DFT results

We ran ωB97M-V/SMD//B3LYP-D4 with no outer waters on the aqueous [Al(CH3O3S)(H2O)5]²⁺ ion (octahedral, singlet, ligand bound by 1 sulfuryl O; ligand, in any protonation state: methanesulfonate) and found that its Wiberg bond order from Al to the ligand's sulfuryl O is 0.45, its lowest Al–O(H2O) WBI is 0.36 and its highest WBI among the Al–H2O bonds is 0.38.
When [Al(SO4)(OH)(H2O)4]⁰(aq) (octahedral, singlet, ligand bound by 1 sulfuryl O; ligand, in any protonation state: sulfate) is calculated with ωB97M-V/SMD//B3LYP-D4 with no outer waters, the Wiberg bond order from Al to the ligand's sulfuryl O is 0.45, the Wiberg bond order of the Al–hydroxide bond is 0.58, the lowest Al–O(H2O) WBI is 0.32 and the highest WBI among the Al–H2O bonds is 0.35.
We ran ωB97M-V/SMD//B3LYP-D4 with no outer waters on the aqueous [Al(H2NSO3)(H2O)5]²⁺ ion (octahedral, singlet, ligand bound by 1 sulfuryl O; ligand, in any protonation state: sulfamate) and found that its Wiberg bond order from Al to the ligand's sulfuryl O is 0.44, its lowest Al–O(H2O) WBI is 0.36 and its highest WBI among the Al–H2O bonds is 0.38.